We ran r2SCAN on orthorhombic HfGeSi2O8 (Pmm2) (remark: doubtful: it includes the strain energy of another functional's geometry) and found that its formation energy is -2.5 eV atom⁻¹.

We ran AM05 on Heusler MnCo2Si (sheared by +2.25% between the [110] and [001] axes) and found that its average DOS within approximately ±0.2 eV of the Fermi level is 0.320 states/eV per atom, its Fermi-surface average of v_F is 4.887 10⁵ m/s, its spin polarization ratio near the Fermi energy is 87.69 %, its max. atomic spin moment m_s is 2.958 μ_B, its strain energy is 2.917 meV per atom and its shear stress component is 3.797 GPa. As measured, unstrained MnCo2Si (L21, Fm-3m) has an ordered moment of 3.6 μB (for Mn).

We ran r2SCAN on monoclinic Ge5S2Se3 (C2/m) and found that its cell parameter a is 12.97 angstrom, its lattice parameter b is 3.911 angstrom, its c-axis length is 9.563 angstrom, its theoretical density is 5.225 g cm⁻³, its avg. NN distance r_NN is 2.724 angstrom and its conventional unit-cell parameter β is 119.5 degrees.

We ran GW (G0W0@PBEsol) on Al2SeS (P-6m2) (on the lattice of Ga2SeS) and found that its computed E_g^dir is 3.075 eV.